First-principles data

α-cristobalite SiO2(101) surface with a single-silanol density of 4.9 nm⁻², reaction O-SiH(NMe2)2* + H → O-SiH(NMe2)(NMeCH2)* + H2 (hydrogen abstraction by a radical; following O-H* + SiH(NMe2)3 → O-SiH(NMe2)2* + HNMe2; the grafted Si is bonded to one O of the surface), 1.63 nm² surface cell by r2SCAN+rVV10 (remark: not checked against measurements) → adsorption energy of the reactant before it reacts (negative values mean binding) -0.06 eV, net reaction energy including product desorption, from separated reactants to separated products -0.45 eV, reaction energy from separated reactants to separated products, best site found -0.63 eV, reaction energy from separated reactants to adsorbed products, before desorption -0.49 eV, desorption energy of the gas-phase product 0.04 eV
otherwise H-terminated Si(001)-(2×1), reaction GeCl2(g) → GeCl2* (addition to dangling bonds; the Ge atom bridges the two sites) at the two atoms of one dimer (bare Si and bare Si), 2.36 nm² surface cell by RPBE//r2SCAN+rVV10 (remark: not checked against measurements; one of the step's bonds has already formed) → adsorption energy of the reactant before it reacts (negative values mean binding) -1.49 eV
bare Si0.5Ge0.5(001)-2×1 surface, epitaxially strained to silicon (−2.0%), reaction BH3(g) → BH2* + H* (dissociative adsorption; BH2 goes to the Si atom and H to the Ge atom) at the two atoms of one dimer (bare Si and bare Ge), 2.36 nm² surface cell by rev-vdW-DF2//r2SCAN+rVV10 (remark: not checked against measurements; one random arrangement of the alloy) → adsorption energy of the reactant before it reacts (negative values mean binding) -1.55 eV, product energy referenced to the separated reactants -1.51 eV